Simulation summary

## MoNiCuAl (Pmmm), Ga_Al, 25% Ga doping
revPBE results
D(E) averaged from about 0.4 eV below to about 0.4 eV above E_F: 0.962 states/eV per atom

## LiDyS2(11-20) surface (R-3m), 3.9 Å thick layer
DFT (PBE) results
E_surf: 0.65 J/m^2

## ferroelectric sodium nitrite, Se_N, 1 out of 8
DFT (PBEsol) results
a: 3.513 angstrom
cell length b: 5.480 angstrom
unit cell dimension c: 5.666 angstrom
average of the 2 shortest interatomic distances from the doping site: 1.699 angstrom
per-atom volume change ΔV/V_0: 2.816 %

## WMo3C4 (P-6m2), P substituting for C (next to 6 Mo), 1 in 12
DFT (PBEsol) results
a: 5.848 angstrom
unit cell dimension c: 2.848 angstrom
average of the 6 shortest interatomic distances from the doping site: 2.296 angstrom
per-atom volume change ΔV/V_0: 3.248 %

## sinoite (disilicon dinitride oxide), As_O, 1 out of 6
DFT (LDA) results
remark: doubtful: it includes the strain energy of another functional's geometry
energy of substitution: 7.09 eV

## MgCuAl2 (Cmcm)
DFT (LDA) results
D(E) averaged from about 0.2 eV below to about 0.2 eV above E_F: 0.271 states/eV per atom

## Ca4Se3S (Pm-3m)
PET-MAD-S 1.6+D3(BJ) (machine-learned potential) results
Debye temperature Θ_D from the average sound velocity: 361.9 K

## rock-salt lead(II) selenide (Fm-3m), Pb_Se^×, Se-rich case, periodic cell with 32 atoms
PW91 results
remark: doubtful
ΔE_f: 3.90 eV